DFT results

PBEsol+DMFT gives Ti2VTa3Ge3 (Amm2) a computed energy gap of 0.00 eV.

DFT-HSE06 predicts that the (010) surface of RuInO4 (P2/c) (11.4 Å film) (remark: not the ground state) has a computed energy gap of 1.77 eV.

rMS-RPBEl gives Ti2Nb2Mo5 (Immm) a computed energy gap of 0.00 eV.

DFT-HSE06 predicts that the (100) surface of Mg2HgZn2Se5 (I-4m2) (4.1 Å film) has a computed energy gap of 2.69 eV.

DFT-HSE06 gives PdAu2Zn2 (R-3m) a computed energy gap of 0.00 eV.

DFT-PBEsol gives the (100) surface of V5Pd7 (C2/m) (thickness t = 4.1 Å) (remark: doubtful) a computed energy gap of 0.00 eV.

HSE12s gives the (110) surface of WO2 (Fm-3m) (thickness t = 13.8 Å) a computed energy gap of 0.00 eV.

HSE12 gives the (11-20) surface of CaYRh4Sn2 (P-6m2) (thickness t = 4.4 Å) a computed energy gap of 0.00 eV.

PBEsol+DMFT gives ordered Mn3Si0.75Ge0.25 (Pm-3m) a computed energy gap of 0.00 eV.

HLE16 predicts that the (100) surface of Zr2N2O (I4/mmm) (thickness t = 6.0 Å) has a computed energy gap of 2.04 eV.

optB88-vdW gives the (10-10) surface of TaAu5 (P-62m) (12.8 Å film) a computed energy gap of 0.00 eV.

DFT-PBEsol gives the (10-10) surface of LaRh2 (P6_3/mmc) (thickness t = 4.6 Å) a computed energy gap of 0.00 eV. In experiments on bulk LaRh2 (Fd-3m), the band gap is 0 eV (a metal, no gap).

HISS gives Rh6Al6SiGe2 (R-3) a computed energy gap of 0.00 eV.

PBEsol+DMFT gives the (110) surface of Ti4CoZn3 (P4/mmm) (thickness t = 4.3 Å) a computed energy gap of 0.00 eV.

HSEsol gives the (100) surface of In3P2As (C2) (thickness t = 18.9 Å) a computed energy gap of 1.42 eV.

DFT-HSE06 predicts that the (11-20) surface of Ba2Rh (P-3m1) (4.4 Å film) has a computed energy gap of 0.00 eV.

DFT-HSE06 gives the (010) surface of Pb5SSe2Te2 (Immm) (9.3 Å film) a computed energy gap of 1.01 eV.

r²SCAN-L gives Ba2PbBr3I3 (P-62m) a computed energy gap of 3.09 eV.

DFT-HSE06 predicts that NdAuSb2 (P4/nmm) has a computed energy gap of 0.00 eV.

DFT-HSE06 predicts that the (110) surface of InMnI3 (C2/m) (8.5 Å film) (remark: not the ground state) has a computed energy gap of 2.87 eV.

DFT-r2SCAN predicts that RbZnP (P-6m2) has a computed energy gap of 1.06 eV.

HISS predicts that the (010) surface of SrAuBiSe3 (P2_1/m) (thickness t = 12.2 Å) has a computed energy gap of 1.95 eV.

BLYP predicts that TlGaSe2 (I4/mcm) has a computed energy gap of 0.75 eV. As measured, TlGaSe2 (C2/c) has a band gap of 1.93 eV (indirect).

DFT-HSE06 predicts that the (100) surface of VPd (Pnma) (thickness t = 9.2 Å) has a computed energy gap of 0.00 eV.

DFT-PBEsol gives the (010) surface of Ni3AgSn3 (Cm) (thickness t = 10.2 Å) a computed energy gap of 0.00 eV.

DFT-HSE06 predicts that the (11-20) surface of SnGeSiO6 (P312) (thickness t = 9.6 Å) has a computed energy gap of 3.46 eV.

DFT-HSE06 gives the (100) surface of RbAgGaF6 (C2) (thickness t = 11.5 Å) (remark: doubtful: the gap is so narrow that the bands may be crossed or inverted) a computed energy gap of 0.08 eV.

BEEF-vdW gives Al4NP3 (R3m) a computed energy gap of 0.58 eV.

DFT-HSE06 predicts that Ba2Sr3CaO6 (C2) (remark: doubtful: two programs disagree under PBEsol) has a computed energy gap of 4.22 eV.

HSE03 predicts that the (010) surface of HfGeN2O (Cc) (thickness t = 12.3 Å) has a computed energy gap of 2.71 eV.

DFT-HSE06 predicts that ZrS2 (Fd-3m) has a computed energy gap of 1.24 eV. Experiment gives ZrS2 (C6, P-3m1) a band gap of 1.68 eV (indirect).

DFT-r2SCAN predicts that the (10-10) surface of YbFe2 (P6_3/mmc) (thickness t = 4.3 Å) (remark: 4f levels left out) has a computed energy gap of 0.00 eV.